Computed values

According to DD-PBE0 on HSE06 geometries, the H–F complex (Hᵢ–Fᵢ) in alpha-gallium nitride (charge +1, spin 1/2, about C1 symmetry, nucleus: Ga with 4 N at 1.92 to 1.95 Å, 4.38 Å from the atom with the most spin) (remark: a lower, rearranged state exists; the isotropic part lacks core polarization) has a gallium-69 contact hyperfine constant of 7.31 MHz and a Ga-69 dipolar hyperfine constant A_dip (A∥ = A_iso + 2A_dip) of 2.40 MHz.